First-principles data

[r2SCAN+rVV10] cubic Pd(110)/cubic ZnS(110) (remark: this method failed a lab check: work of separation): ideal work of separation = 1.78 J/m2
[r2SCAN+rVV10] rhombohedral CaSnO₃(01-12)/6H SiC(0001)B: ideal work of separation = 2.15 J/m2, smallest cross-interface atomic separation = 1.61 angstrom, dipole-induced potential shift at the interface = -0.774 eV
[r2SCAN+rVV10] tetragonal Ba₂ZnN₂(001)/orthorhombic BaCl₂(100): ideal work of separation = 0.306 J/m2, smallest cross-interface atomic separation = 3.25 angstrom, dipole-induced potential shift at the interface = -0.965 eV
[r2SCAN+rVV10] orthorhombic PrScO₃(101)/tetragonal Si₃Ge(110) [diamond structure (100)], lattice match 2: ideal work of separation = 1.69 J/m2, smallest cross-interface atomic separation = 1.63 angstrom, dipole-induced potential shift at the interface = -2.09 eV
[r2SCAN+rVV10] rhombohedral RbIO₃(11-20)/hexagonal WSe₂(0001): ideal work of separation = 0.256 J/m2, smallest cross-interface atomic separation = 2.98 angstrom, dipole-induced potential shift at the interface = 0.0939 eV
[r2SCAN+rVV10] cubic InAs(110)/cubic Cs₂SnCl₆(110): ideal work of separation = 0.131 J/m2, smallest cross-interface atomic separation = 3.44 angstrom, dipole-induced potential shift at the interface = 0.0362 eV
[r2SCAN+rVV10] cubic Ho₂O₃(100)/monoclinic Zn₃Mo₂O₉(001): ideal work of separation = 1.37 J/m2, smallest cross-interface atomic separation = 1.94 angstrom, dipole-induced potential shift at the interface = 0.310 eV
[r2SCAN+rVV10] interface between Os(0001) and anti-anatase-structured Mo₂N(100): ideal work of separation = 4.44 J/m2, work of adhesion (capped at twice the metal surface energy) = 4.44 J/m2, Young–Dupré contact angle = 77.5 degrees, metal–substrate distance = 2.24 angstrom
[r2SCAN+rVV10] hexagonal YSi₂(10-11)/tetragonal Hf₃Si₂(100): ideal work of separation = 2.85 J/m2, smallest cross-interface atomic separation = 2.34 angstrom, contact potential difference Φ(YSi₂) − Φ(Hf₃Si₂) = 0.207 eV
[r2SCAN+rVV10] tetragonal Ni₂B(110)/hexagonal NbB₂(11-20), lattice match 3: ideal work of separation = 4.68 J/m2, smallest cross-interface atomic separation = 1.97 angstrom, contact potential difference Φ(Ni₂B) − Φ(NbB₂) = -0.0141 eV
[r2SCAN+rVV10] hexagonal Zr(0001)/cubic HfIr₃(100), lattice match 2: ideal work of separation = 6.40 J/m2, smallest cross-interface atomic separation = 2.58 angstrom, contact potential difference Φ(Zr) − Φ(HfIr₃) = -0.772 eV
[r2SCAN+rVV10] P63/mmc Mg(0001) on Fm-3m NaF(100) (remark: this method failed a lab check: work of separation): ideal work of separation = 0.228 J/m2
[r2SCAN+rVV10] rhombohedral KDyS₂(0001)/orthorhombic Ag₃PSe₄(010): ideal work of separation = 0.352 J/m2, smallest cross-interface atomic separation = 3.40 angstrom, dipole-induced potential shift at the interface = -2.41 eV
[r2SCAN+rVV10] Fd-3m LaRh2(100) on Pm-3m SrTl(100): ideal work of separation = 2.35 J/m2, smallest cross-interface atomic separation = 2.60 angstrom, contact potential difference Φ(LaRh₂) − Φ(SrTl) = -0.000811 eV
[r2SCAN+rVV10] Pnma SrV2O6(100) on C2/m AlNbO4(001): ideal work of separation = 0.295 J/m2, smallest cross-interface atomic separation = 1.99 angstrom, dipole-induced potential shift at the interface = -0.659 eV
[r2SCAN+rVV10] rhombohedral MgAl₂Se₄(0001)/rhombohedral GeSb₂Te₄(0001): ideal work of separation = 0.219 J/m2, smallest cross-interface atomic separation = 3.84 angstrom, dipole-induced potential shift at the interface = -0.0703 eV